DFT-LDA gives a neutral O vacancy (site 1 of 4) in V3NiO8 [C2] (24-atom cell) a D(E) averaged from about 0.4 eV below to about 0.4 eV above EF of 0.613 states/eV per atom, a total magnetic moment per cell of 0.000 μ_B and a largest on-site spin moment of 0.000 μ_B.

r2SCAN0 gives CaFeTeO₆ [P312, trigonal] (remark: doubtful: the run may have ended in a false, metastable or unconverged electronic or spin state) a theoretical widest band gap in the vicinity of the Fermi level of 3.523 eV, a theoretical electronic gap between occupied and empty levels of 3.523 eV and a largest on-site spin moment of 2.083 μ_B.

GGA-PBEsol predicts that a FrLuS₂(112̄0) slab [P6₃/mmc, hexagonal] (t_film = 4.0 Å) has a γ_surf of 0.36 J/m².

MACE-MPA-0 (machine-learned potential) gives NbW₂Mo₂S₁₀ [Cm, monoclinic] (remark: doubtful: it includes the strain energy of another functional's geometry) a formation energy per atom of -0.87 eV atom⁻¹.

mBEEF gives S_{O} (site 2 of 5) in monoclinic lutetium sesquioxide (1 in every 18 substituted) a theoretical widest band gap in the vicinity of the Fermi level of 4.065 eV and a theoretical electronic gap between occupied and empty levels of 4.065 eV. When undoped Lu2O3 (Ia-3) is measured, the band gap is 5.5 eV.

HSE06 hybrid DFT gives a (110) slab of Cs₂RbScF₆ (about 13 Å thick, orientation given in the ordered crystal's axes, with hydrogen in place of the outermost fluorine) an ionization potential of 5.27 eV.

HSE06 hybrid DFT predicts that a Cd₃S₂Te(101̄0) slab [P6₃mc, hexagonal] (t_film = 11.1 Å) has a theoretical lowest direct bandgap of 1.523 eV.

GGA-PBEsol predicts that La_{Y} in YCu₃Al₂ [Cmcm, orthorhombic] (1 in every 4 substituted) has a substitutional energy of -0.10 eV.

r2SCAN meta-GGA predicts that a neutral Mg vacancy in CaMg2Au2 [P4/mmm] (30-atom cell, from the pure elements) has an E_form of 0.76 eV.

HSE06 hybrid DFT gives Sb_{P} in B8 aluminum monophosphide (1 in every 18 substituted) (remark: doubtful: it includes the strain energy of another functional's geometry) a substitutional energy of 1.53 eV.

GGA-PBEsol predicts that neutral Yᵢ in RbLi₂YCl₆ [R3̄, rhombohedral] (40-site supercell, all Δμ = 0 relative to the elemental phases) has an E_form of 2.22 eV.

r2SCAN meta-GGA predicts that Ag2Cd4Tl2S7Cl [P1] (middle pair) has a pair association energy (negative favors association) of -1.138 eV.